DFT results

## freestanding ZrO$_{2}$ membrane with (101) faces and 7 cation layers, derived from the polar oIII polymorph (Pca2_1), polar axis c, bare
r2SCAN+rVV10 results
remark: not checked against measurements; it may have no barrier to the lower form; only metastable
effective coordination number in cation layer 7, counted from the positively polarized surface: 4.8

## gaseous TaCl(OMe)⁺, triplet, cation of: chloro(methoxo)tantalum
PBE0-D3(BJ)//ωB97X-D3(BJ) results
remark: the singlet is spin-contaminated, so the true gap is probably about twice this
ΔE(triplet → singlet) excluding zero-point energy: 0.16 eV

## monoclinic Ga$_{2}$O$_{3}$, missing Ga atom (v$_\text{Ga}$), charge +1, spin 1, on the Ga site with 4 O at a mean 1.84 Å, about C1 symmetry, nucleus: Ga with 4 O at 1.80 to 1.99 Å, 6.39 Å from the atom with the most spin
PBEsol on HSE06 geometries results
remark: a lower, rearranged state exists; the state is in doubt
⁶⁹Ga quadrupole coupling constant: 49.5 MHz
site spin magnetisation (Voronoi-cell integration): 0.000 electrons

## gaseous TiOI, name: iodooxotitanium
binary-encounter-Bethe (BEB) theory on Hartree-Fock orbitals with an ωB97M-V threshold results
remark: not checked against measurements; its ionization threshold is unsure; Hartree-Fock's electronic state may differ from DFT's
total ionization cross section at an incident electron energy of 10 eV: 0.185 Å²
total ionization cross section at an incident electron energy of 12 eV: 1.17 Å²
total ionization cross section at an incident electron energy of 15 eV: 3.04 Å²
total ionization cross section at an incident electron energy of 20 eV: 5.58 Å²
total ionization cross section at an incident electron energy of 30 eV: 8.37 Å²
total ionization cross section at an incident electron energy of 50 eV: 10.1 Å²

## Br–Ir pair (neutral atoms, isolated), lowest electronic state found, head-on collision, by centre-of-mass energy
scalar-relativistic LDA results
remark: not checked against measurements
distance of closest approach r$_{0}$ at E = 300 eV: 0.927 angstrom
distance of closest approach r$_{0}$ at E = 1000 eV: 0.687 angstrom
distance of closest approach r$_{0}$ at E = 3000 eV: 0.508 angstrom

## polar orthorhombic (Pca21) Hf$_{0.5}$Zr$_{0.5}$O$_{2}$ with Sc on 6.25% of the cation sites and compensating vacancies on 1.56% of the O sites, (001) film at -2% biaxial strain, one quasi-random Hf15Zr15Sc2O63 cell, uniform polarization reversal with the polar and spacer layers swapping roles
PBEsol results
remark: not checked against measurements
transition-state energy for polarization switching, relative to the initial polar state: 52.9 meV per formula unit
energy difference between the reversed and initial states at fixed dopant positions: 18.5 meV per formula unit
spontaneous polarization P$_{s}$ (half the switched charge along c): 55.9 μC/cm2

## c-CeO$_{2}$(110) (fluorite, Fm-3m, free-standing slab, 8 cation layers), with 2 H2O taken up on each face per 42 Å² cell
one-shot HSE06 on r2SCAN+rVV10 orbitals and geometries results
remark: this method missed its lab check; sensitive to the arrangement of H; the k-mesh can miss a band edge
ionization energy from the bulk VBM averaged over both surfaces: 6.29 eV

## wurtzite GaN, complex of a missing Ga atom and a substitutional As impurity at the N site (v$_\text{Ga}$–As$_\text{N}$), charge -2, spin 1/2, about Cs symmetry, nucleus: As with 3 Ga at 2.36 to 2.37 Å, part of the defect and with the most spin
HSE06 results
⁷⁵As nuclear quadrupole coupling constant: 169 MHz
quadrupolar asymmetry parameter η$_{Q}$: 0.07
site spin magnetisation (Voronoi-cell integration): 0.352 electrons
s-orbital spin population in the atom's PAW sphere: 0.087 electrons
local p-channel spin population (PAW-sphere projection): 0.164 electrons
d-orbital spin population in the atom's PAW sphere: -0.001 electrons